{"formula": "Re2N", "sg": "P63/mmc", "xc": "the Boltzmann equation for a metal (r2SCAN, scaled by Ziman's formula, with PBEsol's spin-orbit correction)", "phonon-limited resistivity at 77 K by Ziman's formula in r2SCAN, with any correction for spin-orbit coupling [μΩ cm]": 3.08}
{"formula": "Mg7Au2In", "sg": "I4/mmm", "xc": "the Boltzmann equation for a metal (r2SCAN, scaled by Ziman's formula, with PBEsol's spin-orbit correction)", "phonon-limited resistivity at 77 K by Ziman's formula in r2SCAN, with any correction for spin-orbit coupling [μΩ cm]": 1.37}
{"formula": "Sc3Te2S2", "sg": "C2/m", "xc": "the Boltzmann equation for a metal (r2SCAN, scaled by Ziman's formula, with PBEsol's spin-orbit correction)", "phonon-limited resistivity at 77 K by Ziman's formula in r2SCAN, with any correction for spin-orbit coupling [μΩ cm]": 5.63}
{"formula": "Y2InSn3", "sg": "Amm2", "case": "spin-orbit: if heavy", "xc": "the Boltzmann equation for a metal (r2SCAN, scaled by Ziman's formula, with PBEsol's spin-orbit correction)", "phonon-limited resistivity at 77 K by Ziman's formula in r2SCAN, with any correction for spin-orbit coupling [μΩ cm]": 6.27}
{"formula": "CoPd2Te2", "sg": "Ibam", "xc": "the Boltzmann equation for a metal (r2SCAN, scaled by Ziman's formula, with PBEsol's spin-orbit correction)", "phonon-limited resistivity at 77 K by Ziman's formula in r2SCAN, with any correction for spin-orbit coupling [μΩ cm]": 4.13}
{"formula": "Hf3AlN", "sg": "Cmcm", "xc": "the Boltzmann equation for a metal (r2SCAN, scaled by Ziman's formula, with PBEsol's spin-orbit correction)", "phonon-limited resistivity at 77 K by Ziman's formula in r2SCAN, with any correction for spin-orbit coupling [μΩ cm]": 4.78}
{"formula": "Hf3ZnN", "sg": "Cmcm", "case": "spin-orbit: if heavy", "xc": "the Boltzmann equation for a metal (r2SCAN, scaled by Ziman's formula, with PBEsol's spin-orbit correction)", "phonon-limited resistivity at 77 K by Ziman's formula in r2SCAN, with any correction for spin-orbit coupling [μΩ cm]": 7.64}
{"formula": "NbPtSi", "sg": "Pnma", "xc": "the Boltzmann equation for a metal (r2SCAN, scaled by Ziman's formula, with PBEsol's spin-orbit correction)", "phonon-limited resistivity at 77 K by Ziman's formula in r2SCAN, with any correction for spin-orbit coupling [μΩ cm]": 22.79}
{"formula": "Hf4RhHg", "sg": "P4/mmm", "xc": "the Boltzmann equation for a metal (r2SCAN, scaled by Ziman's formula, with PBEsol's spin-orbit correction)", "phonon-limited resistivity at 77 K by Ziman's formula in r2SCAN, with any correction for spin-orbit coupling [μΩ cm]": 6.71}
{"formula": "HfTaB4", "sg": "P6/mmm", "xc": "the Boltzmann equation for a metal (r2SCAN, scaled by Ziman's formula, with PBEsol's spin-orbit correction)", "phonon-limited resistivity at 77 K by Ziman's formula in r2SCAN, with any correction for spin-orbit coupling [μΩ cm]": 0.67}
{"formula": "Ir2NbAl", "sg": "P4/mmm", "xc": "the Boltzmann equation for a metal (r2SCAN, scaled by Ziman's formula, with PBEsol's spin-orbit correction)", "phonon-limited resistivity at 77 K by Ziman's formula in r2SCAN, with any correction for spin-orbit coupling [μΩ cm]": 1.94}
{"formula": "PtPb2", "sg": "I4/mcm", "xc": "the Boltzmann equation for a metal (r2SCAN, scaled by Ziman's formula, with PBEsol's spin-orbit correction)", "phonon-limited resistivity at 77 K by Ziman's formula in r2SCAN, with any correction for spin-orbit coupling [μΩ cm]": 17.50}